r²SCAN predicts that the N interstitial (N_i) in 4H-carborundum (space group No. 186) (4H phase, in the -1 charge state) (remark: such values missed their lab check) has a C 1s E_B(defective) − E_B(pristine) in the initial-state picture for an atom 3.3 Å from the defect centre of -0.24 eV, an initial-state C 1s core-level binding-energy shift relative to the perfect crystal (single atom 3.8 Å from the defect center, lower value of the 2 inequivalent sites at that distance) of -0.67 eV and an initial-state ΔE_B(C 1s) w.r.t. perfect crystal (one atom at r = 3.8 Å from defect center, higher-valued of 2 site types at this r) of -0.61 eV.

RPBE ΔSCF on r2SCAN+rVV10 geometries predicts that a surface Co atom (bonded to 7 Si, and to Hf of the adsorbate; 0.6 Å below the adsorbate-free surface's top heavy atom; one of 3 alike) beside intact adsorbed Hf(NMe2)4 on adsorbate-free (111) surface of CoSi2 with Si/Co/Si as its top three atomic layers (at a coverage of 0.91/nm²) (remark: its lab check passed, but had no case like this; its calibration, in a metal, may not carry over) has an E_B(Co 2p3/2) (E_F = 0, calibrated to one experimental line) of 778.44 eV.

RPBE on r2SCAN geometries gives an In dopant on a Si site (InSi) in nickel monosilicide (space group No. 62) (chemical-potential range limited by precipitation of the pure elements or by vacancies forming spontaneously, without other compounds as competing phases) (remark: not checked against measurements) a solution energy of In under Ni-rich conditions, relative to bulk In of 0.41 eV and a solution energy of In under Si-rich conditions, relative to bulk In of 1.33 eV.

ωB97M-V/SMD//B3LYP-D4 predicts that the fifth intermediate in the aqueous cleavage of the Si-N bond of Si(NH2)2F-N(SiH3)2 (a cluster model of silicon nitride) by water (3 further explicit waters, in pure water, associative path; at this point: adduct) has a Wiberg bond index (WBI) for the Si-N bond to the departing group of 0.46, an IAO charge on the central Si atom of 1.80 e and an IAO charge on the leaving N of -1.13 e.

r2SCAN+rVV10 gives a surface Ru atom (bonded to H and 9 Ru, and to C of the adsorbate; level with the adsorbate-free surface's top heavy atom; one of 2 alike) beside intact adsorbed Ta(NMe2)5 on pristine Ru(0001) (at a coverage of 0.99/nm²) (remark: at best metastable, as a reacted form is lower) an internuclear distance of the ruthenium-hydrogen bond of 1.93 angstrom, a smallest bond length d(Ru–Ru) of 2.57 angstrom, a longest Ru–Ru bond length of 2.75 angstrom and a r(Ru_surf–C_ads) of 2.59 angstrom.

ωB97M-V//r2SCAN+rVV10 predicts that SiH3(NMe2) adsorbed on Si(111), with one Cl on each top Si atom (molecular adsorbate, areal density 0.87 nm⁻²) (remark: not checked against measurements) has an electronic adsorption energy ΔE_ads, exothermic negative of -0.37 eV.

PBEsol on rescaled r2SCAN geometries gives a free-standing 0.72 nm thick (0001) film of TaN (space group P-6m2) (5 atomic layers, both faces Ta-terminated) (remark: functionals differ widely on its moments) a N(E_F) of 0.542 states/(eV atom).

r2SCAN ΔSCF predicts that Si on Ga's site next to interstitial O in β-Ga2O3 (space group C2/m) (charge -1, on the Ga site with 4 O at 1.84 to 1.87 Å, atom: O with 1 Si at 1.70 Å, 2 Ga at 1.90 to 2.02 Å and 1 O at 2.22 Å, part of the defect) (remark: such values missed their lab check) has an O 1s core-level shift with respect to the site-averaged pristine bulk value of -1.86 eV, an initial-state contribution to the O 1s core-level shift relative to the average over O sites in the perfect crystal of -2.17 eV and a final-state term of the O 1s CLS (referenced to the mean of all O sites in the defect-free bulk) of 0.31 eV.

r²SCAN gives an O atom (bonded to 2 Ga and 1 Zn; 3.23 Å from the defect) at an O vacancy (charge +2; the missing O was bonded to 1 In, 1 Ga and 2 Zn; nearest metals Zn at 2.2 Å, In at 2.5 Å, Ga at 2.7 Å, Zn at 3.0 Å and In at 3.5 Å) in melt-quenched amorphous InGaZnO4 (quench rate 3 K/ps) (remark: such values missed their lab check; a learned potential made the glass; includes a lasting rearrangement of the glass) a nuclear quadrupole coupling constant C_Q of ¹⁷O of -4.69 MHz and an electric field gradient asymmetry parameter of 0.76.

harmonic transition-state theory on optB88-vdW//rev-vdW-DF2 predicts that the reaction Mo((CH3)3CN)2(N(CH3)2)2* → Mo((CH3)3CN)2(CH3NCH2)(N(CH3)2)* + H* on Mo(110) precovered with 9.1 NH per nm² (1.75 nm² surface supercell) (remark: the same calculation in rev-vdW-DF2 missed its lab check on clean surfaces' barriers; it may split as it lands; the layer rearranges into a higher form than its reference, and a lower one may exist; may be too fast, as any rise to the separated fragments isn't counted) has a base-10 logarithm of the forward reaction rate constant in s⁻¹ at 200 °C of -5.4, a base-10 logarithm of the forward reaction rate constant in s⁻¹ at 300 °C of -3.4 and a base-10 logarithm of the forward reaction rate constant in s⁻¹ at 400 °C of -2.0.

r2SCAN+rVV10 predicts that ZrO2 (polar orthorhombic Pca2₁) doped with Sr on 3.12% of the cation sublattice and charge-balanced by vacancies on 1.56% of O sites ((001) film, -3% biaxial strain, one Zr31SrO63 SQS) (remark: not checked against measurements) has a cell length a of 5.123 angstrom, a b-axis lattice constant of 4.914 angstrom and a unit-cell parameter c of 5.214 angstrom.

r2SCAN+rVV10 predicts that ZrO2 in the tetragonal P42/nmc structure with Gd replacing 6.25% of the cations, charge-balanced by vacancies on 1.56% of the O sites (on a (111) polar-phase template at -1% epitaxial strain, in its own energetically favored orientation, one Zr30Gd2O63 quasirandom configuration) (remark: this method missed its lab check) has an energy above the polar Pca2_1 film of -4.1 meV per formula unit.

transition-state theory on rev-vdW-DF2//r2SCAN+rVV10 predicts that the reaction O-H* + MoCl5 → O-MoCl4* + HCl at a full inhibitor layer of acetylacetone (enol) (bound by Hacac + OH* → C5H7O2* + H2O; 3.6 per nm²), less one molecule per cell, on amorphous Al2O3 with 7.2 OH/nm² (1.11 nm² surface unit cell, gas-phase pressure of 10 Pa) (remark: not checked against measurements; a product has no bond to the surface, and might desorb; a surface atom is drawn up, over an unknown barrier; from a constrained structure, not a true saddle; one patch of a glass that a learned potential made; the slab has a lower form; the top may be a constrained point on the way into the layer; with estimated vibrations) has a lg(k_rev/s⁻¹), T = 400 °C of 0.3.

r²SCAN predicts that substitutional C on the Si site with added H near the SiO2/4H-SiC{0001} interface (0.8 Å deep in 4H-SiC, interface 1, Si-face (0001) 4H-SiC/SiO2) (remark: one site in one model; not checked against measurements) has a binding energy (positive if bound) relative to interstitial H 7.0 Å into the 4H-SiC (Fermi level at the CBM of 4H-SiC) of 2.61 eV.

r2SCAN+rVV10 gives the 180° domain boundary on (31-40) in wurtzite CdS (IDB* structure, kink-kink separation 3.5 cells, kink-mediated wall motion using the existing kinks, ε_biax = -3% (⊥ polar axis)) (remark: this method missed its lab check) an expansion normal to the domain wall of 13 pm.

rev-vdW-DF2//r2SCAN+rVV10 gives tetrakis(ethylmethylamido)hafnium adsorbed on a full inhibitor layer of ethanol (bound by EtOH → C2H5O* + ½ H2; 6.7 per nm²) on bare W(110) surface (1.48 nm² surface unit cell) (remark: not checked against measurements) a non-dissociative adsorption energy (negative if bound) of -0.66 eV.

r²SCAN predicts that Cl occupying the oxygen site in amorphous 3:2:1 In-Ga-Zn oxide (charge -1, as a chloride ion, with two electrons trapped near it, with Cl bonded to Ga at 2.29 Å, Zn at 2.36 Å, In at 2.89 Å) (remark: a learned potential made the glass; in a larger cell the conduction band may take its electrons) has a harmonic wavenumber of the highest localised defect vibration (host immobilised) of 299 cm^-1 and a QTAIM charge of that Cl atom of -0.66 e.

LAK on r2SCAN geometries gives an O atom (bonded to 2 Ga and 1 Zn; 2.86 Å from the defect) at interstitial H (charge +1; as a hydroxyl; nearest metals Ga at 2.5 Å, In at 2.6 Å, Zn at 2.7 Å, Ga at 2.9 Å and Ga at 3.3 Å) in non-crystalline In–Ga–Zn oxide with [In]:[Ga]:[Zn] = 1:3:2 (remark: such values missed their lab check; a learned potential made the glass) a nuclear quadrupole coupling constant C_Q of ¹⁷O of 5.53 MHz.

r2SCAN+rVV10 predicts that monoclinic (P21/c) HfO2 with Mg on 3.12% of the cation sites and compensating vacancies on 1.56% of the O sites (clamped to the polar phase's (001) plane at 0% biaxial strain, in its own lowest orientation, one quasi-random Hf31MgO63 cell) has an average QTAIM atomic charge of Mg of 1.77 e, an average QTAIM atomic charge of Hf of 2.72 e and an average QTAIM atomic charge of O of -1.37 e.

ωB97M-V/C-PCM//B3LYP-D4 gives the aqueous cleavage of the Si-N bond of Si(NH2)2-NH in the ring Si(NH2)2NH(SiH2NH)2 (a cluster model of silicon nitride) by HF with H3O⁺ (microsolvated by 3 additional H2O, c(preassociated etchant) = 1 mol/L, competing associative path, not the lowest path found) (remark: this method missed its lab check; ωB97M-V's Si-N barriers are far below those from measured etch rates) an effective activation Gibbs energy at 25 °C (maximum rise above the lowest preceding minimum, reactants included) of 43.7 kJ/mol.

rev-vdW-DF2 on r2SCAN+rVV10 geometries predicts that the reaction Si-OH + HF → Si-F + H2O of one molecule with one Si-OH bond in amorphous SiO2 with one OH group per six Si atoms (Si36O75H6 model) (for a single site chosen for its low-energy transition state, bond length 1.62 Å, the Si under attack bound to 4 O and the departing O to 1 H and 1 Si at 118° to that bond) (remark: barely checked against measurements; the glass is a bond-switching model; probably about 0.2 eV too low, to judge by coupled cluster on molecules; the highest of 2 saddles) has a reaction barrier measured from the free molecule and the empty glass of 0.35 eV and a transition-state energy above the molecule's lowest state beside the bond of 0.85 eV.

rev-vdW-DF2 gives an adlayer of MoCp on Si-terminated Mo3Si(110) (1.35 nm² cell) (remark: a forced packing, past saturation) an eΦ at an adsorbate coverage of 5.2 per nm² of 4.26 eV and an average Bader charge per adsorbate at a coverage of 5.2 nm⁻² of 0.09 e.

scalar-relativistic Hartree-Fock predicts that the Ge + Sb system (two neutral atoms in free space) (lowest-energy state found, classical scattering from the repulsive branch, as a function of c.m. collision energy) (remark: not checked against measurements) has a σ_MT(E = 100 eV) of 4.66 Å², a σ_MT(E = 300 eV) of 2.97 Å², a σ_MT(E = 1000 eV) of 1.67 Å² and a σ_MT(E = 3000 eV) of 0.868 Å².

transition-state theory on rev-vdW-DF2//r2SCAN+rVV10 predicts that the reaction AsH3(g) → AsH2* + H* (dissociative adsorption) at the two atoms of one dimer (bare Ge and bare Ge) on clean Ge0.875Sn0.125(001)-(2×1), coherently strained to the Ge lattice constant (−1.9%) (surface cell area 2.56 nm²) (remark: r2SCAN+rVV10 missed its lab check on barriers; one random arrangement of the alloy) has a decadic logarithm of the rate per available site in 1/s, from the gas phase over the barrier, at 1 Torr and 300 °C of 0.7, a decadic logarithm of the rate per available site in 1/s, from the gas phase over the barrier, at 1 Torr and 400 °C of 1.0, a decadic logarithm of the rate per available site in 1/s, from the gas phase over the barrier, at 1 Torr and 500 °C of 1.2, a log10 of the rate coefficient in s⁻¹ for crossing the barrier out of the adsorbed state at 300 °C of 6.5, a log10 of the rate coefficient in s⁻¹ for crossing the barrier out of the adsorbed state at 400 °C of 7.4 and a log10 of the rate coefficient in s⁻¹ for crossing the barrier out of the adsorbed state at 500 °C of 8.0.